Relaxed structures from a DFT study of As on Si's site next to Cl on C's site in SiC (P63mc)

They can include metastable forms and reference structures, such as a clean host or a free molecule. Learned potentials proposed many of the starting structures, and made any amorphous part.

A periodic cell (AsC199ClSi199), relaxed in r2SCAN:
400
Lattice="15.3893 0 0 -7.6947 13.3275 0 0 0 20.1545" pbc="T T T"
Si 6.155 0 -0.001
Si 9.234 0 -0.001
Si 7.694 2.667 -0.002
Si 7.694 7.997 -0.001
Si -3.079 10.661 -0.001
Si 0 10.662 -0.002
Si 3.079 10.661 -0.001
Si 6.156 10.66 -0.002
Si 9.233 10.66 -0.002
C 6.155 0 1.886
C 9.234 0 1.886
C 1.541 2.664 1.878
C 4.621 2.667 1.879
C 7.694 2.666 1.887
C 10.768 2.667 1.879
C 13.847 2.664 1.878
C 0 5.335 1.878
C 3.085 5.335 1.872
C 6.157 5.332 1.886
C 9.232 5.332 1.886
C 12.304 5.335 1.872
C -4.619 7.997 1.887
C -1.543 8 1.879
C 1.542 8 1.879
C 4.618 7.997 1.887
C 7.694 7.996 1.889
C -3.079 10.662 1.887
C 0 10.663 1.886
C 3.079 10.662 1.887
C 6.156 10.66 1.888
C 9.233 10.66 1.888
C -4.617 13.323 1.88
C 4.616 13.323 1.88
C 7.694 13.318 1.873
Si 0 1.765 2.495
Si 3.086 1.772 2.502
Si 6.156 1.777 2.515
Si 9.232 1.777 2.515
Si 12.302 1.772 2.502
Si -1.549 4.449 2.495
Si 1.548 4.449 2.495
Si 4.618 4.443 2.511
Si 7.694 4.443 2.517
Si 10.77 4.443 2.511
Si -3.079 7.109 2.513
Si 0 7.119 2.502
Si 3.079 7.109 2.513
Si 6.155 7.108 2.519
Si 9.233 7.108 2.519
Si -4.617 9.773 2.518
Si -1.54 9.774 2.515
Si 1.539 9.774 2.515
Si 4.616 9.773 2.518
Si 7.694 9.773 2.519
Si -6.156 12.437 2.513
Si -3.078 12.438 2.516
Si 0 12.44 2.515
Si 3.077 12.438 2.516
Si 6.155 12.437 2.513
C 0 1.745 4.378
C 3.094 1.767 4.386
C 6.158 1.777 4.411
C 9.231 1.777 4.411
C 12.295 1.767 4.386
C 4.622 4.441 4.408
C 7.694 4.443 4.413
C 10.767 4.441 4.408
C -1.565 4.458 4.377
C 1.564 4.458 4.377
C -3.08 7.111 4.411
C 0 7.13 4.384
C 3.079 7.111 4.411
C 6.155 7.108 4.415
C 9.234 7.108 4.415
C -4.617 9.773 4.415
C -1.54 9.777 4.41
C 1.54 9.777 4.41
C 4.616 9.773 4.415
C 7.694 9.773 4.415
C -6.154 12.435 4.413
C -3.076 12.437 4.412
C 0 12.442 4.409
C 3.076 12.437 4.412
C 6.153 12.435 4.413
Si 3.082 -0.001 5.027
Si 6.157 0 5.033
Si 9.232 0 5.033
Si 12.307 -0.001 5.027
Si 1.543 2.663 4.976
Si 4.619 2.663 5.026
Si 7.694 2.665 5.033
Si 10.77 2.663 5.026
Si 13.846 2.663 4.976
Si 0 5.342 4.977
Si 3.085 5.333 5.022
Si 6.157 5.331 5.035
Si 9.232 5.331 5.035
Si 12.304 5.333 5.022
Si -4.616 7.997 5.039
Si -1.538 8 5.031
Si 1.537 8 5.031
Si 4.615 7.997 5.039
Si 7.694 7.996 5.038
Si -6.154 10.659 5.037
Si -3.076 10.661 5.036
Si 0 10.665 5.03
Si 3.076 10.661 5.036
Si 6.154 10.659 5.037
Si 7.694 13.32 5.025
As 0 3.557 6.755
C 0 0.002 6.934
C 6.157 0 6.924
C 9.231 0 6.924
C 1.653 2.597 6.899
C 13.736 2.597 6.899
C 4.629 2.662 6.924
C 7.694 2.664 6.924
C 10.76 2.662 6.924
C 3.077 5.325 6.922
C 6.156 5.331 6.927
C 9.233 5.331 6.927
C 12.312 5.325 6.922
C 0 5.465 6.896
C -4.615 7.996 6.93
C -1.542 8.007 6.922
C 1.541 8.007 6.922
C 4.614 7.996 6.93
C 7.694 7.996 6.928
C -6.155 10.66 6.928
C -3.076 10.661 6.925
C 0 10.669 6.915
C 3.075 10.661 6.925
C 6.155 10.66 6.928
C -4.608 13.316 6.925
C 4.608 13.316 6.925
Si 1.555 0.858 7.56
Si 4.622 0.885 7.555
Si 7.694 0.888 7.556
Si 10.767 0.885 7.555
Si 13.833 0.858 7.56
Si 3.109 3.555 7.559
Si 6.163 3.554 7.553
Si 9.226 3.554 7.553
Si 12.28 3.555 7.559
Si -1.56 6.244 7.568
Si 1.56 6.244 7.568
Si 4.618 6.22 7.56
Si 7.694 6.22 7.558
Si 10.771 6.22 7.56
Si -3.076 8.89 7.568
Si 0 8.898 7.555
Si 3.075 8.89 7.568
Si 6.154 8.881 7.56
Si 9.235 8.881 7.56
Si -4.61 11.54 7.555
Si 4.61 11.54 7.555
Si 7.694 11.542 7.559
Si -1.537 11.55 7.556
Si 1.537 11.55 7.556
C -1.599 6.234 9.438
C 1.598 6.234 9.438
C 0 8.927 9.436
C 1.55 0.85 9.463
C 4.621 0.885 9.456
C 7.694 0.89 9.454
C 10.768 0.885 9.456
C 13.839 0.85 9.463
Cl 0 3.554 9.517
C 3.101 3.553 9.464
C 6.163 3.556 9.452
C 9.225 3.556 9.452
C 12.288 3.553 9.464
C 4.62 6.217 9.456
C 7.694 6.218 9.454
C 10.769 6.217 9.456
C -3.074 8.893 9.462
C 3.073 8.893 9.462
C 6.155 8.881 9.455
C 9.234 8.881 9.455
C -4.613 11.538 9.453
C 4.613 11.538 9.453
C 7.694 11.544 9.456
C -1.541 11.557 9.453
C 1.541 11.557 9.453
Si 4.652 2.656 10.089
Si 7.694 2.664 10.079
Si 10.737 2.656 10.089
Si 3.086 5.342 10.094
Si 6.158 5.336 10.08
Si 9.231 5.336 10.08
Si 12.303 5.342 10.094
Si -4.607 8 10.079
Si -1.501 8.008 10.116
Si 1.501 8.008 10.116
Si 4.607 8 10.079
Si 7.694 7.994 10.078
Si -3.073 10.655 10.08
Si 0 10.675 10.077
Si 3.072 10.655 10.08
Si 6.152 10.652 10.079
Si 9.237 10.652 10.079
Si -4.587 13.29 10.088
Si -1.533 13.323 10.081
Si 1.533 13.323 10.081
Si 4.587 13.29 10.088
Si 7.694 13.302 10.099
Si 1.792 2.508 10.195
Si 13.597 2.508 10.195
Si 0 6.001 10.335
C 6.158 0.002 11.97
C 9.231 0.002 11.97
C 1.561 2.647 12.002
C 13.828 2.647 12.002
C 4.626 2.664 11.976
C 7.694 2.666 11.968
C 10.763 2.664 11.976
C -3.077 5.333 11.976
C 0 5.305 12.043
C 3.077 5.333 11.976
C 6.156 5.33 11.968
C 9.233 5.33 11.968
C -1.575 8.029 12.001
C 1.574 8.029 12.001
C 4.622 7.995 11.968
C 7.694 7.995 11.966
C 10.767 7.995 11.968
C -6.155 10.659 11.968
C -3.08 10.67 11.97
C 0 10.665 11.971
C 3.079 10.67 11.97
C 6.154 10.659 11.968
C -4.61 13.321 11.975
C 4.609 13.321 11.975
C 7.694 13.321 11.977
Si 0 1.764 12.613
Si 3.109 1.757 12.63
Si 6.163 1.775 12.605
Si 9.226 1.775 12.605
Si 12.279 1.757 12.63
Si -1.541 4.445 12.616
Si 1.541 4.445 12.616
Si 4.62 4.445 12.604
Si 7.694 4.443 12.6
Si 10.769 4.445 12.604
Si -3.083 7.123 12.611
Si 0 7.144 12.554
Si 3.082 7.123 12.611
Si 6.156 7.109 12.596
Si 9.233 7.109 12.596
Si -4.611 9.771 12.598
Si -1.548 9.784 12.612
Si 1.548 9.784 12.612
Si 4.611 9.771 12.598
Si 7.694 9.77 12.598
Si -6.151 12.429 12.605
Si -3.071 12.434 12.604
Si 0 12.437 12.601
Si 3.071 12.434 12.604
Si 6.15 12.429 12.605
C 0 1.777 14.497
C 3.084 1.773 14.509
C 6.157 1.777 14.498
C 9.231 1.777 14.498
C 12.305 1.773 14.509
C -1.544 4.44 14.502
C 1.544 4.44 14.502
C 4.618 4.441 14.497
C 7.694 4.442 14.494
C 10.77 4.441 14.497
C -3.08 7.107 14.502
C 0 7.123 14.49
C 3.079 7.107 14.502
C 6.156 7.108 14.492
C 9.233 7.108 14.492
C -4.615 9.774 14.494
C -1.538 9.783 14.505
C 1.538 9.783 14.505
C 4.615 9.774 14.494
C 7.694 9.773 14.493
C -6.155 12.438 14.497
C -3.077 12.44 14.498
C 0 12.442 14.497
C 3.076 12.44 14.498
C 6.154 12.438 14.497
Si 6.157 0 15.12
Si 9.231 0 15.12
Si -1.542 2.668 15.123
Si 1.541 2.668 15.123
Si 4.623 2.667 15.124
Si 7.694 2.667 15.12
Si 10.766 2.667 15.124
Si 0 5.346 15.108
Si 3.08 5.333 15.122
Si 6.157 5.333 15.116
Si 9.232 5.333 15.116
Si 12.308 5.333 15.122
Si -4.617 7.996 15.118
Si -1.533 8 15.115
Si 1.533 8 15.115
Si 4.616 7.996 15.118
Si 7.694 7.995 15.116
Si -6.155 10.658 15.117
Si -3.077 10.662 15.121
Si 0 10.666 15.124
Si 3.076 10.662 15.121
Si 6.154 10.658 15.117
Si -4.614 13.322 15.125
Si 4.613 13.322 15.125
Si 7.694 13.324 15.12
C 0 -0.001 17.005
C 6.156 0 17.008
C 9.233 0 17.008
C -1.54 2.664 17.007
C 1.539 2.664 17.007
C 4.618 2.666 17.009
C 7.694 2.666 17.006
C 10.77 2.666 17.009
C 0 5.333 17.001
C 3.079 5.331 17.008
C 6.156 5.332 17.004
C 9.232 5.332 17.004
C 12.309 5.331 17.008
C -4.619 7.998 17.005
C -1.541 7.999 17.007
C 1.54 7.999 17.007
C 4.618 7.998 17.005
C 7.694 7.997 17.004
C -6.156 10.661 17.004
C -3.079 10.663 17.008
C 0 10.665 17.011
C 3.079 10.663 17.008
C 6.155 10.661 17.004
C -4.617 13.326 17.009
C 4.616 13.326 17.009
Si 1.539 0.888 17.635
Si 4.618 0.888 17.637
Si 7.694 0.889 17.637
Si 10.771 0.888 17.637
Si 13.85 0.888 17.635
Si 0 3.558 17.632
Si 3.079 3.555 17.635
Si 6.157 3.556 17.636
Si 9.232 3.556 17.636
Si 12.31 3.555 17.635
Si -1.539 6.222 17.632
Si 1.538 6.222 17.632
Si 4.618 6.221 17.634
Si 7.694 6.221 17.635
Si 10.77 6.221 17.634
Si -3.079 8.885 17.635
Si 0 8.886 17.635
Si 3.078 8.885 17.635
Si 6.156 8.884 17.636
Si 9.233 8.884 17.636
Si -4.617 11.548 17.637
Si 4.617 11.548 17.637
Si 7.694 11.547 17.633
Si -1.54 11.55 17.638
Si 1.539 11.55 17.638
C 1.539 0.887 19.527
C 4.617 0.888 19.53
C 7.694 0.889 19.531
C 10.772 0.888 19.53
C 13.85 0.887 19.527
C 0 3.555 19.526
C 3.079 3.554 19.527
C 6.157 3.556 19.529
C 9.232 3.556 19.529
C 12.31 3.554 19.527
C -1.54 6.221 19.526
C 1.54 6.221 19.526
C 4.62 6.222 19.526
C 7.694 6.221 19.53
C 10.769 6.222 19.526
C -3.081 8.886 19.529
C 0 8.886 19.53
C 3.08 8.886 19.529
C 6.157 8.885 19.53
C 9.232 8.885 19.53
C -4.618 11.549 19.53
C 4.618 11.549 19.53
C 7.694 11.547 19.526
C -1.54 11.551 19.532
C 1.54 11.551 19.532
Si -1.54 2.665 20.146
Si 1.539 2.665 20.146
Si 4.618 2.667 20.148
Si 10.77 2.667 20.148
Si 0 5.333 20.146
Si 3.081 5.334 20.144
Si 12.308 5.334 20.144
Si -1.541 7.998 20.148
Si 1.541 7.998 20.148
Si -4.617 13.325 20.149
Si 4.617 13.325 20.149
Si 7.694 13.322 20.145
Si 6.156 5.333 20.152
Si 9.232 5.333 20.152
Si -4.618 7.997 20.152
Si 4.618 7.997 20.152
